We ran rev-vdW-DF2 on the reaction Si2H6* → 2 SiH3* on Si-terminated tetragonal WSi2(112) precovered with 4.0 N(CH3)2 per nm² (periodic surface cell of 1.24 square nanometres) (remark: DFT didn't follow the whole path) and found that its Si-Si distance in the transition state (breaking bond) is 2.54 Å, its magnitude of the transition state's imaginary frequency (rigid slab) is 153 cm-1, its net Bader charge on the adsorbate in the transition state is -0.05 e and its zero-point correction to the forward barrier is 0.02 eV.